{"compound": "Sr2AgAuAsPO8", "space_group": "Amm2", "method": "MACE-MPA-0 (machine-learned potential)", "cell volume per atom [A^3/atom]": 15.3}